DFT results

Calculations on Cd4P2I3 [Pa-3, no. 205] with HSE06, on r²SCAN's cells yield a HSE06 gap's slope with the logarithm of the volume of -2.85 eV and a slope of the HSE06 band gap with pressure of 83 meV per GPa.